the RPA on a second structure type (on r2SCAN's orbitals) predicts that half-Heusler RhSbTi has a relative energy of the PbFCl-type phase in the random-phase approximation of 196 meV per atom and a magnitude of the RPA energy difference from the PbFCl-type phase of 196 meV per atom.
the RPA on a second structure type (on r2SCAN's orbitals) gives BiLiPt in No. 216 a relative energy of the PbFCl-type phase in the random-phase approximation of -27 meV per atom.